Computed values

## substitutional Br on the S site in freestanding 1T-ZrS2 monolayer
HSE06 results
remark: depends on the cell's size; not checked against measurements
formation energy of the neutral defect relative to solid Br and α-S: 0.31 eV

## amorphous SiO2 with 4.1 OH per nm², N atom (in C3H10N, which has no bond to the surface; bonded to H and 3 C; donating an H bond to O) of reacted NMe3 (turned into C3H10N (with H from the slab, with no bond to the surface)), coverage 0.69 per nm²
PBEsol ΔSCF on r²SCAN+rVV10 geometries results
remark: its lab check passed, but had no case like this; one small patch, and a learned potential made the glass; the surface is metastable, as it has a lower form; other products may be lower
N 1s core-level binding energy (CLBE, from the surface's pre-adsorption vacuum level, aligned to one measured peak): 407.48 eV

## a free-standing (110) film of 8 cation layers cut from monoclinic (P21/c) ZrO2, bare
HSE06 on r²SCAN+rVV10 geometries results
remark: not checked against measurements
γ_surf (mean of both faces): 1.37 J/m^2
energy difference E − E_m (m: bulk monoclinic P21/c phase): 412.1 meV per cation
size of the vacuum-level shift from one face to the other: 0.00 eV

## gas-phase dissociative electron attachment e⁻ + GaCl3(NCMe) → GaCl2(NCMe) + Cl⁻, NCMe: acetonitrile
B2GP-PLYP-D3(BJ)//ωB97X-D3(BJ) results
remark: not checked against measurements
thermochemical threshold E_th(0 K): 0.94 eV

## H/Si(100)-(2×1) (1 H per dimer atom) + HCl (0.8 nm⁻²), recoil ejection of H from the surface, kick along the outward normal to the H atom, which has 1 H-Si bond to the surface and lies 0.49 Å below the highest atom, 1.18 nm² cell at 0 K, one trajectory after a recoil of 3.693 eV
r²SCAN molecular dynamics results
atomic-sphere magnetic moment of the H at t = 2.14 fs: 0.00 μB
atomic-sphere magnetic moment of the H at t = 4.95 fs: 0.00 μB
atomic-sphere magnetic moment of the H at t = 9.2 fs: 0.32 μB
atomic-sphere magnetic moment of the H at t = 15.28 fs: 0.36 μB

## substitutional C on the O site plus added F near the a-SiO2/a-InGaZnO4 heterointerface (interface model 2), 2.0 Å into the amorphous InGaZnO4 from interface 1
HISS results
remark: one site in one model; the glass itself may hold the carrier; includes a wider rearrangement of the stack; the same calculation in HSE06 missed its lab check
Fermi level above the amorphous InGaZnO4 VBM at which charge states +3 and +1 have equal formation energy: 3.28 eV

## wurtzite GaN with Sc on 16.7% of the cation sites, with the dopants filling adjacent basal planes in turn, stress-free, Ga40Sc8N48 cell, single domain
r2SCAN results
remark: not checked against measurements
second-order elastic constant C11: 321 GPa
second-order elastic constant C12: 126 GPa
second-order elastic constant C13: 106 GPa
second-order elastic constant C33: 335 GPa
second-order elastic constant C44: 74 GPa

## gaseous acetylacetone (enol) (Hacac), C atom (bonded to O and 2 C; C-O 1.31 Å, C-C 1.38 to 1.49 Å), isolated molecule
r²SCAN on r²SCAN+rVV10 geometries results
Bader charge on C in the ground state: 0.53 e
QTAIM charge of C in the presence of the core hole, including the hole's charge: -0.48 e

## the reaction Ni(CH2CHCH2)* → Ni(CH2CHCH)* + H* on Al/Ni-terminated NiAl(110) precovered with 6.4 Al(CH3) per nm², 0.94 nm² cell
r²SCAN+rVV10//rev-vdW-DF2 results
remark: the same calculation in rev-vdW-DF2 missed its lab check on clean surfaces' barriers; the layer rearranges into a higher form than its reference, and a lower one may exist
forward activation barrier from the adsorbed reactant: 1.18 eV
E_TS(covered) − E_TS(clean), both relative to the gas phase: 0.16 eV

## rock-salt TiC in Fm-3m, F on C's site
RPBE results
remark: not checked against measurements
relaxation volume: 3.9 Å3
formation energy sensitivity to equibiaxial tensile strain in the (001) plane, ∂E_form/∂ε: -89 meV/%
strain coefficient of the formation energy for uniaxial stress along [100], tension positive: -36 meV/%

## atomic O on the Cu(100) surface, 1.7 O atoms/nm², most stable site
RPBE on rescaled rev-vdW-DF2 geometries results
remark: the same calculation in rev-vdW-DF2 missed its lab check on pure metals
reaction energy for H2O(g) → O(ads) + H2(g) (negative if exothermic): 0.67 eV

## bare Ru(0001) surface, reaction HfCp2Cl2 → Hf(C5H5)2Cl* + Cl* (HfCp2Cl2 = dichlorobis(cyclopentadienyl)hafnium) at a full inhibitor layer of butanethiol (bound by BuSH → C4H9S* + ½ H2; 5.7 per nm²), less one molecule per cell,, 1.57 nm² cell
optB88-vdW//r²SCAN+rVV10 results
remark: not checked against measurements; a product has no bond to the surface, and might desorb
ΔE_rxn (separated reactants → adsorbed products): 0.32 eV

## SiCl4 adsorbed on the (0001) face of β-Si3N4 carrying 6.0 × 10¹⁴ cm⁻² NH2 and 6.0 × 10¹⁴ cm⁻² NH, coverage 0.67 per nm², intact
ωB97M-V//r²SCAN+rVV10 results
remark: not checked against measurements
adsorbate binding energy E_b (more negative = stronger binding): -0.45 eV

## non-crystalline silicon oxycarbide containing 9 atom % C but no H (simulation cell Si42C10O64), one CH4 molecule, at one cell's bottleneck, in a ring of 8 Si, 2 C and 6 O atoms, centred 1.42 Å from the nearest atom of the undisturbed glass, closest contact H to O 2.03 Å
r²SCAN+rVV10 results
remark: the glass is a bond-switching model
site-to-site jump distance across the barrier: 8.4 Å
maximum host-atom displacement between the endpoints of the migration step: 0.2 Å
hopping barrier for that one jump from its shallower minimum, using coarser settings: 2.88 eV
barrier height of that single hop above the lower of its two minima, at coarser numerical settings: 4.74 eV

## monoclinic Ga2O3, Al(Ga)-O(i), charge -1, spin 1/2, on the Ga site with 6 O at a mean 2.00 Å, about C1 symmetry, nucleus: Ga with 5 O at 1.87 to 2.00 Å, 2.0 Å from the atom with the most spin
HSE06 results
remark: this charge is never the stable one; the isotropic part lacks core polarization
gallium-69 hyperfine parameter along the principal axis of weakest coupling: -77.8 MHz
middle principal value of A(⁶⁹Ga) by magnitude: -79.1 MHz
largest-magnitude principal value of the ⁶⁹Ga hyperfine tensor: -82.7 MHz

## amorphous InGaZnO4 (cooled at 3 K/ps), O atom (neighbours Ga at 1.85 Å (which has 4 O), In at 2.13 Å (6 O), In at 2.25 Å (5 O); 2.73 Å from the defect) at an O vacancy (charge +1; the missing O was bonded to 3 In; nearest metals In at 1.8 Å, In at 2.3 Å, In at 2.4 Å, Ga at 2.9 Å and Ga at 3.5 Å)
HSE06 on r²SCAN geometries results
remark: not checked against measurements; a learned potential made the glass; it may ionize in a larger cell; this form is never the stable one in HSE06
¹⁷O a_iso: -82.0 MHz
¹⁷O hyperfine coupling A_xx (smallest-magnitude principal value): -72.0 MHz
¹⁷O hyperfine tensor eigenvalue of second-largest magnitude: -72.0 MHz
¹⁷O hyperfine coupling A_zz (largest-magnitude principal value): -102 MHz